DFT results

EAM (force field) gives orthorhombic CuAg (space group Pmma) a mixing energy relative to Ag and Cu in the P63/mmc structure of 115.3 meV/atom.